Within ωB97X-D3(BJ), the first-order saddle point on the gas-phase ligand-exchange pathway from BBr(CH₃)₂ + Al(CH₃)₃ to B(CH₃)₃ + Al(CH₃)₂Br (singlet path) is found to have an Al-Br distance (forming bond) of 2.58 Å and a Mayer's bond order for the nascent aluminum-bromine bond of 0.40.
One impact of a neutral 5 eV O atom on fluorinated monoclinic HfO₂(1̄11) surface with 18.3 F atoms per nm² (incident along the normal, on a line that passes 1.14 Å from F 1.0 Å above the top and 1.30 Å from Hf 0.5 Å below the top, slab at 0 K) was studied in RPBE molecular dynamics (remark: not checked against measurements; the slab relaxed to another structure in this functional; one trajectory, not a mean), where its relaxed depth d of the O that remains, measured down from the host's highest atom equals -0.8 Å, its number of the slab's bonds left broken between the atoms that remain, after relaxing equals 3 and its number of new slab bonds among the atoms that stay, after relaxing equals 3.
Within harmonic transition-state theory on RPBE//rev-vdW-DF2, the surface reaction N₂O_ads → NO_ads + N_ads on Ir(111) with 7.8 × 10¹⁴ cm⁻² of preadsorbed Cl (1.03 nm² cell) (remark: the layer rearranges into a higher form than its reference, and a lower one may exist; the search may have missed a lower arrangement of the layer; an earlier saddle may be higher) is found to have a log10 of the reverse rate constant in s⁻¹ at 300 °C, per site at unit coverages of 3.3.
zinc monoxide in #186 (wurtzite structure, in biaxial tension in (11-20), equal strains in the plane, free along its normal) was studied in PBEsol, where its in-plane Cauchy stress (σ1 + σ2)/2 under 0.8% biaxial strain equals 1.49 GPa, its in-plane Cauchy stress (σ1 + σ2)/2 under 2% biaxial strain equals 3.92 GPa, its in-plane Cauchy stress (σ1 + σ2)/2 under 4% biaxial strain equals 8.15 GPa, its in-plane Cauchy stress (σ1 + σ2)/2 under 6% biaxial strain equals 12.4 GPa, its in-plane Cauchy stress (σ1 + σ2)/2 under 8% biaxial strain equals 16.4 GPa and its in-plane Cauchy stress (σ1 + σ2)/2 under 10% biaxial strain equals 20.0 GPa.
The band of the antisymmetric C-H stretch of CH3 bonded to N (the lower in wavenumber of 2 such; 6 modes per cell) at the reacting site after the step Ge-O-H* + Hf(NMe2)4 → Ge-O-Hf(NMe2)3* + HNMe2 (earlier: GeCl4 binds at O-H and loses Cl as HCl, then H2O replaces the grafted group's Cl with OH, releasing HCl (three times)) on α-cristobalite SiO₂(101) with a single-silanol density of 4.9 nm⁻² (1.6 nm² cell) was studied in r2SCAN+rVV10 (remark: such values missed their lab check in r2SCAN+rVV10; the product may have lower forms), where its intensity-weighted mean harmonic frequency equals 2975 1/cm, its 0→1 transition wavenumber (Morse oscillator estimate) equals 2845 1/cm and its vibrational wavenumber in the harmonic approximation with hydrogen exchanged for deuterium equals 2203 1/cm.
the reaction Ti(N(CH3)2)3(Cp)* → Ti(N(CH3)2)2(Cp)* + N(CH3)2* on Si-terminated C54-TiSi2(111) precovered with 8.8 Si per nm² (1.82 nm² cell) was studied in optB88-vdW//rev-vdW-DF2 (remark: the same calculation in rev-vdW-DF2 missed its lab check on clean surfaces' barriers; the surface itself rearranges; the search may have missed a lower arrangement of the layer), where its reaction barrier measured from the adsorbed reactant equals 0.49 eV, its apparent activation energy relative to the gas-phase reactant equals -1.10 eV and its coverage-induced shift of the transition-state energy from its clean-surface value, both relative to the gas phase equals -0.48 eV.
Within r2SCAN, an In atom (neighbours O at 2.10, 2.15, 2.16, 2.19, 2.36 and 2.36 Å; nearest metal In at 3.12 Å; 4.72 Å from the defect) at an O vacancy with one H 3.2 Å away (charge 0; as H on metal; the missing O was bonded to 4 In; the metals nearest to the vacant site are In at 1.9 Å, In at 2.0 Å, In at 2.4 Å, In at 3.8 Å and In at 3.8 Å) in amorphous In-Ga oxide (In:Ga = 3:1) (remark: not checked against measurements; a learned potential made the glass; it may ionize in a larger cell; this method's Ga and In couplings were 30 to 70% too small in two measured radicals; the isotropic part lacks core polarization; this form is never the stable one in HSE06) is found to have a ¹¹⁵In Fermi contact hyperfine coupling of 163 MHz, a ¹¹⁵In hyperfine coupling tensor principal component (smallest in magnitude) of 161 MHz, a principal value of A(¹¹⁵In) with the second-largest magnitude of 161 MHz and a largest-magnitude eigenvalue of the In-115 hyperfine matrix of 168 MHz.
The etch step (*N)2(*NH)SiH + HF(g) + HF(g) → (*N)(*NH)SiHF + *NH + HF(g) (HF breaking the Si-N back bond (to *N), with a second HF as the proton's relay) on β-Si₃N₄(0001) with 6.0 Si-H and 6.0 NH per nm² (1.50 nm² cell) was studied in rev-vdW-DF2//r2SCAN+rVV10 (remark: not checked against measurements; a better way to the gas may need less), where its energy required to desorb the volatile reaction product equals 0.36 eV.